DFT results

PuNaSiS₄ (space group P1̄) | r²SCAN | V/N 23.6 Å^3/atom
SnRuCeH₂ (space group P6₃/mmc) | r²SCAN | V/N 15.3 Å^3/atom
Sn₂Zn₂K₃Cs (space group Pm) | r²SCAN | V/N 37.7 Å^3/atom
SnY₂CaN (space group P4/mmm) | r²SCAN | V/N 22.2 Å^3/atom